First-principles data

Q: What does RPBE give for Ga2NP (space group P-4m2)?
A: The lowest zone-center optical phonon frequency (negative if imaginary) is 121.5 cm⁻¹.

Task: estimate the optB88-vdW result for IrSi2 (space group Fm-3m).
Answer: lowest zone-center optical phonon frequency (negative if imaginary) 242.7 cm⁻¹

Task: estimate the DFT-PBEsol result for O3-type NaCrS2 (space group R-3m) (-3% biaxial strain in the (0001) plane).
Answer: lowest zone-center optical phonon frequency (negative if imaginary) 143.8 cm⁻¹

Task: estimate the PET-MAD-S 1.6 (machine-learned potential) result for 4H-CdTe (space group P63mc).
Answer: lowest zone-center optical phonon frequency (negative if imaginary) 18.79 cm⁻¹

Q: What does DFT-PBE give for SrTiO3 (space group P4mm)?
A: The lowest zone-center optical phonon frequency (negative if imaginary) is -65.47 cm⁻¹.

Task: estimate the DFT-PBE result for MgGeN2 (space group R-3m).
Answer: lowest zone-center optical phonon frequency (negative if imaginary) 202.8 cm⁻¹, mean high-frequency relative permittivity 6.380, zero-frequency electronic refractive index (directional average) 2.526 and signed birefringence (nε − nω) -0.220

Task: estimate the PET-OMat-S (machine-learned potential) result for CdHgSb (space group F-43m) (on the lattice of AgCdSb).
Answer: lowest zone-center optical phonon frequency (negative if imaginary) 94.27 cm⁻¹

Task: estimate the DFT-PBE result for Al2GaP3 (space group P3m1).
Answer: lowest zone-center optical phonon frequency (negative if imaginary) 81.72 cm⁻¹ and mean high-frequency relative permittivity 8.926